Simulation summary

| crystal | system | functional | remark | C_Q(¹⁷O) [MHz] |
|---|---|---|---|---|
| low-density non-crystalline InGaZnO4 (mass density 5.24 g/cm³) | O atom (bonded to 2 Ga and 1 Zn; 3.86 Å from the defect) at an O vacancy (charge +2; the missing O was bonded to 1 In, 1 Ga and 1 Zn; nearest metals In at 2.6 Å, Zn at 2.9 Å and Zn at 3.4 Å) | LAK on r²SCAN geometries | such values missed their lab check; a learned potential made the glass; includes a lasting rearrangement of the glass | 4.76 |